Crystal; Symmetry; Functional; Formation energy [eV/atom]
HfTiS4; P3m1, No. 156; PBE+D3(BJ); -1.52